Simulation summary

At the r²SCAN+rVV10 level, LaRhTe (space group F-43m) shows a magnetic moment per atom of 0.0 Bohr magnetons per atom.
At the r²SCAN+U level, Li3MnO2F2 (space group Cmmm) shows a magnetic moment per atom of 0.0 Bohr magnetons per atom.
At the r²SCANh level, Li5AlS4 (space group P2_1/m) shows a magnetic moment per atom of 0.0 Bohr magnetons per atom.
According to DFT-r2SCAN, CaLa2TaSb5 (space group Cmcm) has a magnetic moment per atom of 0.0 Bohr magnetons per atom.
According to DFT-HSE06, Ba2CuAlS4 (space group Fddd) has a magnetic moment per atom of 0.0 Bohr magnetons per atom.
At the DFT-r2SCAN level, ScMgAg (space group P4/mmm) shows a magnetic moment per atom of 0.0 Bohr magnetons per atom.
According to DFT-r2SCAN, CaYAlO4 (space group Aem2) has a magnetic moment per atom of 0.0 Bohr magnetons per atom.
According to DFT-PBE, Rb2Ni3S4 (space group Fmmm) has a magnetic moment per atom of 0.0 Bohr magnetons per atom.
At the HSEsol level, InAl2AsP2 (space group Cmc2_1) shows a magnetic moment per atom of 0.0 Bohr magnetons per atom.
According to r²SCAN+U+rVV10, Mn5Ga2Cl12 (space group Pm) (remark: the magnetic order is undecided) has a magnetic moment per atom of 1.3 Bohr magnetons per atom.
According to DFT-r2SCAN, MgRhIn (space group Pmmm) has a magnetic moment per atom of 0.0 Bohr magnetons per atom.
At the DFT-r2SCAN level, KLi2BO3 (space group Pnma) shows a magnetic moment per atom of 0.0 Bohr magnetons per atom.
According to DFT-r2SCAN, ScRu4Si3 (space group I4/mmm) has a magnetic moment per atom of 0.0 Bohr magnetons per atom.
According to r²SCAN+rVV10, Li2MnI4 (space group I-42m) has a magnetic moment per atom of 0.0 Bohr magnetons per atom.
At the DFT-r2SCAN level, SeS2 (space group C2) shows a magnetic moment per atom of 0.0 Bohr magnetons per atom.
According to DFT-PBE, BeHBO3 (space group P2_1) has a magnetic moment per atom of 0.0 Bohr magnetons per atom.
At the rev-vdW-DF2 level, TlOH (space group R-3m) shows a magnetic moment per atom of 0.0 Bohr magnetons per atom.
According to DFT-r2SCAN, InOsO4 (space group P2_1/c) has a magnetic moment per atom of 0.0 Bohr magnetons per atom.
According to DFT-r2SCAN, LuRhAl (space group Pnma) has a magnetic moment per atom of 0.0 Bohr magnetons per atom.
At the DFT-r2SCAN level, Na2PtP (space group Cmcm) shows a magnetic moment per atom of 0.0 Bohr magnetons per atom.
According to r²SCAN+rVV10, KFe2S3 (space group Cmcm) has a magnetic moment per atom of 0.0 Bohr magnetons per atom.
At the DFT-r2SCAN level, Hg4CdS5 (space group P3221) shows a magnetic moment per atom of 0.0 Bohr magnetons per atom.
According to HSEsol, CsLiCaTe2 (space group I-4m2) has a magnetic moment per atom of 0.0 Bohr magnetons per atom.
At the DFT-PBEsol level, RbPtBi (space group P2_13) shows a magnetic moment per atom of 0.0 Bohr magnetons per atom.
At the r²SCAN+rVV10 level, marcasite-type RuP2 (space group Pnnm) shows a magnetic moment per atom of 0.0 Bohr magnetons per atom.
At the DFT-PBE level, Sc5Ga3 (space group P63/mcm) shows a magnetic moment per atom of 0.0 Bohr magnetons per atom.
According to DFT-HSE06, LiBePO4 (space group Pc) has a magnetic moment per atom of 0.0 Bohr magnetons per atom.
According to r²SCAN+rVV10, CsLa2CuSe4 (space group Cmcm) has a magnetic moment per atom of 0.0 Bohr magnetons per atom.
According to DFT-r2SCAN, Na2AgF4 (space group P21/c) (remark: the magnetic order is undecided) has a magnetic moment per atom of 0.0 Bohr magnetons per atom.
At the r²SCAN+U level, Fe2F5 (space group C2/c) shows a magnetic moment per atom of 0.0 Bohr magnetons per atom.
According to DFT-r2SCAN, CaLuAlO4 (space group Pc) has a magnetic moment per atom of 0.0 Bohr magnetons per atom.
According to r²SCAN+U, MnFe2Sn2O7(OH)3 (space group Pmn21) has a magnetic moment per atom of 0.0 Bohr magnetons per atom.